| compound | space group | system | functional | remark | highest phonon wavenumber at q = 0 (without LO–TO splitting) [1/cm] |
|---|---|---|---|---|---|
| cubic MgZrPdAg | F4̄3m | - | EAM (force field) | without LO-TO splitting | 288 |
| tetragonal RbF₂ | I4/mmm | constrained to the CsF₂ lattice | DFT (r2SCAN) | without LO-TO splitting | 426 |
| rhombohedral MnCo₄Ga₃ | R3̄m | - | DFT (r2SCAN) | without LO-TO splitting | 276 |
| A15 V₃Sn | Pm3̄n | [110] axis strained uniaxially by -1% | hybrid DFT (HSE06) | without LO-TO splitting | 270 |
| rhombohedral Li₂CdZnSb₂ | R3m | - | DFT (PBEsol) | without LO-TO splitting | 301 |
| Au5Se | P-62m | - | MACE-MPA-0 (machine-learned potential) | without LO-TO splitting | 105 |
| trigonal Li₂ZrF₆ | P3̄1m | - | r2SCAN+D3(BJ)-ATM | without LO-TO splitting | 583 |
| rhombohedral Cs₂Na₂HgAs₂ | R3̄m | - | DFT-LDA | without LO-TO splitting | 260 |
| tetragonal Zr₂TiAu | P4/mmm | - | WC | without LO-TO splitting | 254 |
| GaInAsSb | P3m1 | -0.75% biaxial strain in the (11-20) plane | PET-MAD-S 1.6 (machine-learned potential) | without LO-TO splitting | 265 |
| trigonal HfZrRuN₃ | P3m1 | - | DFT (PBEsol) | without LO-TO splitting | 588 |
| HfV2O | Cmmm | - | DFT (PBEsol) | without LO-TO splitting | 469 |